Calculated properties

r²SCAN+SOC gives conduction electrons in orthorhombic BaSbF5 (Pbcm, No. 57) a (PF/τ)_max (300 K, abs(S) ≥ 100 μV/K) of 8.7 ×10¹⁰ W/(m K² s). r²SCAN+SOC predicts that holes in tetragonal Ba2Ca2BiSbO (I4mm, No. 107) (remark: The undoped crystal's own electrons and holes change the coefficient by 10 μV/K or more up to 10¹⁹ per cm³ at 600 K and up to 10¹⁹ at 900 K, and the second set's often at heavier doping and lower temperature too. Those values hang on the gap, and on giving electrons and holes the same relaxation time. r2SCAN usually makes a gap too narrow. HSE06 gives these bands a gap of 0.39 eV) has a maximum power factor divided by relaxation time at 300 K of 4.1 ×10¹⁰ W/(m K² s), a maximum power factor divided by relaxation time at 600 K of 8.9 ×10¹⁰ W/(m K² s) and a maximum power factor divided by relaxation time at 900 K of 12 ×10¹⁰ W/(m K² s).